BaCaTiNbO₆ (space group P4mm); DFT (PBEsol); density of states at the Fermi level 0.212 states/eV per atom